Calculated properties

formula & space group & case & functional & remark & result \\
\hline
C4NbTa2V & R3m & neutral niobium vacancy (Vac(Nb)), 32-atom cell & HSE06 & - & density of states within about 0.4 eV of the Fermi level 0.262 states/eV per atom \\
Li4Pt3Si & R32 & silicon-site bismuth (Bi(Si)), 1 in 4 & MS0 & - & density of states within about 0.4 eV of the Fermi level 0.261 states/eV per atom \\
LaOSn & P4/nmm & (100) surface plane, 10.1 Å film & PBEsol & doubtful & density of states within about 0.2 eV of the Fermi level 0.239 states/eV per atom \\
CsBH4 & - & (001) film, about 14 Å thick (on the ordered crystal's own axes) & BLYP & - & ionization energy 6.18 eV \\
Au2InPr & Fm-3m & - & PBEsol & - & net moment 0.54 μB/atom \\
Ru2Ta3W & P4/mmm & (101) surface plane, 9.0 Å film & HSE06 & - & density of states within about 0.2 eV of the Fermi level 0.521 states/eV per atom \\
NaAgTa2N4 & I-4 & - & vdW-DF3-opt1 & - & mean electron mass 0.72 m_e \\
BaCu2Si & R-3m & - & MS-B86bl & - & density of states within about 0.4 eV of the Fermi level 0.420 states/eV per atom \\